r2SCAN meta-GGA predicts that an O atom (bonded to 1 In, 1 Ga and 2 Zn; to 1 Ga and 2 Zn without the defect; 3.64 Å from the defect) at an O vacancy holding one H (charge -1; as H on metal; the missing O was bonded to 1 In, 2 Ga and 1 Zn; nearest metals Ga at 1.8 Å, Ga at 2.1 Å, In at 2.3 Å, Zn at 2.4 Å and In at 3.7 Å) in am-InGaZnO₄ (remark: not checked against measurements; a learned potential made the glass; metals trap two of the electrons, and in HSE06 such forms are almost never as stable as charge +1; without the cell's charged background, about 0.2 eV higher per unit of positive charge; with the core hole its sign may differ) has an initial-state ΔBE(O 1s) vs. the O mean in the defect-free film of 0.12 eV and an O 1s binding energy shift in the initial-state approximation, relative to the same atom without the defect of 0.70 eV.